DFT results

Crystal & Space group & Case & Method & Remark & Result & experimental value \\
\hline
Sn$_4$As$_3$P & Pm$\bar{3}$m & - & GGA-PBEsol & doubtful & electronic density of states near the Fermi level (within about 0.2 eV) 0.281 states/eV per atom & - \\
HfTiSb & P$\bar{6}$2m & - & PET-OMAD-S (machine-learned potential) & - & softest optical mode frequency at q = 0 (negative if unstable) 79.39 cm⁻¹ & - \\
In5AlP4Sb2 & P3m1 & - & GGA-PBEsol & - & elastic stiffness coefficient c$_{44}$ 23.13 GPa; Poisson's ratio ν$_H$ in the Hill approximation 0.298; estimated Vickers hardness (empirical correlation) 4.087 GPa; longitudinal wave velocity of the polycrystalline aggregate 4.380 km/s; transverse wave speed c$_T$ in a polycrystalline solid 2.350 km/s; Debye temperature derived from elastic moduli 259.3 K & - \\
BaSrFeSbO$_6$ & F$\bar{4}$3m & - & LAK & - & largest local spin magnetic moment μ$_{spin}$ 4.164 Bohr magnetons & - \\
Hf$_6$ZrTiO$_2$ & P4/mmm & - & GGA-PBEsol & - & elastic stiffness coefficient c$_{33}$ 241.3 GPa; elastic stiffness coefficient c$_{44}$ 93.44 GPa; Poisson's ratio ν$_H$ in the Hill approximation 0.262; longitudinal wave velocity of the polycrystalline aggregate 4.669 km/s; transverse wave speed c$_T$ in a polycrystalline solid 2.653 km/s; Debye temperature derived from elastic moduli 339.1 K & - \\
Na$_2$TeF$_6$ & P312 & - & r²SCAN & - & calculated band gap E$_g$ 4.01 eV & - \\
Ti$_6$Fe$_2$Co$_3$Ir & I4mm & biaxial ε$_∥$ = -3%, (110) plane & GGA-PBEsol & - & cell volume per atom 12.7 Å³/atom & - \\
Hf$_2$WAl$_2$Ga & C2/m & - & r²SCAN & - & cell length a 9.043 angstrom; unit-cell edge length b 5.253 angstrom; unit-cell edge length c 5.297 angstrom; density 10.66 g/cm³; average distance from each atom to its closest neighbor 2.768 angstrom; angle between the a and c axes of the conventional cell 124.7 ° & - \\
W2CoPt4Cu & P4/mmm & - & r²SCAN & - & cell length a 3.847 angstrom; unit-cell edge length c 7.829 angstrom; density 18.20 g/cm³; average distance from each atom to its closest neighbor 2.720 angstrom & - \\
Li2MgBr4 & Cmmm & +1.6% uniaxial strain along [010], other dimensions held & LDA & - & calculated band gap E$_g$ 4.46 eV & - \\
Fe$_5$Si & P$\bar{6}$2m & biaxial ε$_∥$ = -0.5%, (0001) plane & r²SCAN & doubtful & cell volume per atom 11.6 Å³/atom & - \\
K$_2$TeBrCl$_5$ & I4mm & - & LDA & - & calculated lowest direct band-gap energy E$_{dir}$ 2.534 eV & - \\
CrIr$_2$Ge & Fm$\bar{3}$m & - & GGA-PBEsol & - & cell volume per atom 13.9 Å³/atom & - \\
CaCoAuSi2 & I-4m2 & - & HSE & - & elastic stiffness coefficient c$_{13}$ 67.62 GPa; elastic stiffness coefficient c$_{33}$ 190.5 GPa; elastic stiffness coefficient c$_{44}$ 63.20 GPa; largest local spin magnetic moment μ$_{spin}$ 1.936 Bohr magnetons; Poisson's ratio ν$_H$ in the Hill approximation 0.244; longitudinal wave velocity of the polycrystalline aggregate 5.128 km/s & - \\
Sr4PdCu3 & Pmm2 & - & GGA-PBEsol & - & cell volume per atom 26.9 Å³/atom & - \\
ScMn$_2$Al$_4$ & I4/mmm & same cell size and shape as ScMn$_2$Ga$_4$ & r²SCAN & - & transverse wave speed c$_T$ in a polycrystalline solid 4.256 km/s; Debye temperature derived from elastic moduli 558.9 K & - \\
BaGa$_2$Se$_2$Te$_2$ & Cccm & - & PET-OMAD-S (machine-learned potential) & - & E$_{form}$ -0.90 eV per atom & - \\
Cu2SO3 & P21/c & - & r²SCAN & - & cell volume per atom 11.4 Å³/atom & - \\
CePtSi & I4$_1$md & under an applied pressure of 3 GPa & r²SCAN & - & cell length a 4.080 angstrom; unit-cell edge length c 14.60 angstrom; density 9.927 g/cm³; average distance from each atom to its closest neighbor 2.631 angstrom; shortest center-to-vertex distance in the Ce coordination polyhedron 3.120 angstrom; first-shell Ce bond distance (max.) 3.198 angstrom & CePtSi (LaPtSi type, I41md) at ambient pressure: a = 4.202, c = 14.484 Å \\
Li5HCl4 & I4/mmm & -1% uniaxial strain along [110] & GGA-PBEsol & - & cell volume per atom 15.0 Å³/atom & - \\
La$_3$O & R$\bar{3}$c & - & r²SCAN & - & cell volume per atom 27.8 Å³/atom & - \\
Ta$_7$Co & Im$\bar{3}$m & - & MS-B86bl & - & cell volume per atom 16.8 Å³/atom & - \\
PtPd2Tl & P4/mmm & - & HSE & - & electronic density of states near the Fermi level (within about 0.2 eV) 0.475 states/eV per atom; average electron speed at the Fermi level 5.828 10⁵ m/s & - \\
Tl$_2$H$_4$AsPO$_8$ & C2 & - & HSE & - & calculated lowest direct band-gap energy E$_{dir}$ 5.675 eV & - \\
BaTiAs$_2$O$_8$ & P$\bar{3}$ & biaxial ε$_∥$ = +3%, (0001) plane & HSE & - & cell length a 5.296 angstrom; unit-cell edge length c 7.491 angstrom; density 4.226 g/cm³; average distance from each atom to its closest neighbor 1.812 angstrom; shortest center-to-vertex distance in the O coordination polyhedron 1.658 angstrom; first-shell O bond distance (max.) 1.936 angstrom & - \\
MgLa$_2$Zn$_3$ & P4/mmm & - & GGA-PBEsol & - & softest optical mode frequency at q = 0 (negative if unstable) 62.35 cm⁻¹ & - \\
TaCo & P21/m & - & r²SCAN & - & cell volume per atom 14.1 Å³/atom & - \\
Sc$_2$Sb$_2$Se$_3$Te$_3$ & Pm & - & HSE06+D3 & - & calculated lowest direct band-gap energy E$_{dir}$ 0.759 eV & - \\
Ba3Au2Zn2P4 & P-3m1 & at 2 GPa & r²SCAN & - & electronic density of states near the Fermi level (within about 0.4 eV) 0.148 states/eV per atom & - \\
NiAuPd$_3$Ag & P$\bar{6}$m2 & - & AM05 & - & net magnetization 0.19 μ_B/atom & - \\
Mo$_2$Al$_3$ & I4/mmm & under an applied pressure of 4.5 GPa & r²SCAN & - & cell volume per atom 14.8 Å³/atom & - \\
Ca$_3$Al$_3$Sn$_2$VO$_{14}$ & P321 & - & r2SCAN0 & - & calculated band gap E$_g$ 4.37 eV & - \\